Computed values

* AgAu2Mg3 (P-3m1, no. 164): r²SCAN reflectance dip wavelength 740 nm, reflectance at the dip minimum 78 %
* Al3PdSr (Pnma, no. 62): r²SCAN reflectance dip wavelength 490 nm, reflectance at the dip minimum 52 %
* AuIn2Ni (Imm2, no. 44): r²SCAN reflectance dip wavelength 420 nm, reflectance at the dip minimum 52 %
* CdHg2Th (Fm-3m, no. 225): r²SCAN reflectance dip wavelength 460 nm, reflectance at the dip minimum 51 %
* CaMg5Sn6 (C2/m): r²SCAN reflectance dip wavelength 560 nm, reflectance at the dip minimum 63 %
* Ba3In2Mg (P4/mmm, no. 123): r²SCAN reflectance dip wavelength 400 nm, reflectance at the dip minimum 45 %
* CuMgRhZr (F-43m, no. 216): r²SCAN reflectance dip wavelength 600 nm, reflectance at the dip minimum 37 %
* AgBa2Te (Cmcm, no. 63): r²SCAN+rVV10 reflectance dip wavelength 530 nm, reflectance at the dip minimum 16 %
* HfIr2LaZr (I-4m2, no. 119): r²SCAN reflectance dip wavelength 480 nm, reflectance at the dip minimum 43 %
* PdS2 (Pnnm): r²SCAN reflectance dip wavelength 520 nm, reflectance at the dip minimum 28 %
* Ga2Pd5Sn (I4/mcm, no. 140): r²SCAN reflectance dip wavelength 740 nm, reflectance at the dip minimum 48 %
* Y2RhIr (P4/mmm): r²SCAN reflectance dip wavelength 480 nm, reflectance at the dip minimum 30 %
* Au2BaSr (Amm2, no. 38): r²SCAN reflectance dip wavelength 500 nm, reflectance at the dip minimum 29 %
* Br5Li2Pd (Cmcm, no. 63): r²SCAN+rVV10 reflectance dip wavelength 390 nm, reflectance at the dip minimum 11 %
* Ca6N2Sn3Sr (Cmmm, no. 65): r²SCAN reflectance dip wavelength 670 nm, reflectance at the dip minimum 35 %
* SbSc3Se2 (C2/c, no. 15): r²SCAN reflectance dip wavelength 720 nm, reflectance at the dip minimum 24 %
* LaMgSn (P6_3/mmc, no. 194): r²SCAN reflectance dip wavelength 550 nm, reflectance at the dip minimum 42 %
* C2CaRu2 (I4/mmm, no. 139): r²SCAN reflectance dip wavelength 670 nm, reflectance at the dip minimum 33 %
* Tl4TeSe2 (Cmcm): r²SCAN+rVV10 reflectance dip wavelength 570 nm, reflectance at the dip minimum 32 %
* C2GeInV4 (P-6m2, no. 187): r²SCAN reflectance dip wavelength 720 nm, reflectance at the dip minimum 48 %
* Cu2Sc (I4/mmm, no. 139): r²SCAN reflectance dip wavelength 720 nm, reflectance at the dip minimum 43 %
* Pt3Bi4Te2 (P31m): r²SCAN+rVV10 reflectance dip wavelength 610 nm, reflectance at the dip minimum 55 %
* SrZrPt (P4/nmm): r²SCAN reflectance dip wavelength 480 nm, reflectance at the dip minimum 26 %
* Zr3TcZn2 (P4/mmm): r²SCAN reflectance dip wavelength 430 nm, reflectance at the dip minimum 50 %
* Mg6PdSn (P4/mmm, no. 123): r²SCAN reflectance dip wavelength 530 nm, reflectance at the dip minimum 69 %
* CuTi3Zn2 (P4/mmm, no. 123): r²SCAN reflectance dip wavelength 550 nm, reflectance at the dip minimum 47 %
* Al2Cu2Sc (I4/mmm, no. 139): r²SCAN reflectance dip wavelength 470 nm, reflectance at the dip minimum 49 %
* BaCaZn2Si2 (P-3m1): r²SCAN reflectance dip wavelength 420 nm, reflectance at the dip minimum 36 %
* 2H-NbS2 (P6_3/mmc, no. 194): r²SCAN+rVV10 reflectance dip wavelength 420 nm, reflectance at the dip minimum 17 %
* Fe7Rh (Im-3m): r²SCAN reflectance dip wavelength 400 nm, reflectance at the dip minimum 47 %
* CoTiY (P4/nmm, no. 129): r²SCAN reflectance dip wavelength 530 nm, reflectance at the dip minimum 43 %
* Al3Ca4Cu (Pmm2, no. 25): r²SCAN reflectance dip wavelength 530 nm, reflectance at the dip minimum 55 %